Simulation summary

Task: estimate the DFT (r2SCAN) result for the (01-11) surface of MnFe4Ga (P3m1).
Answer: surface energy 2.1 J/m2

Q: What does DFT-PBEsol give for the (001) surface of Ca3LaGe2 (Pmc21)?
A: The surface energy is 0.8 J/m2.

Task: estimate the r²SCAN+rVV10 result for a (01-15) slab of rhombohedral W$_{7}$Ti (R-3m, rhombohedral).
Answer: surface energy 4.0 J/m2

Task: estimate the r²SCAN+rVV10 result for a (11-26) slab of rhombohedral Ga$_{2}$Se$_{3}$ (R-3m, rhombohedral) (remark: perhaps lowered by a distortion).
Answer: surface energy 0.2 J/m2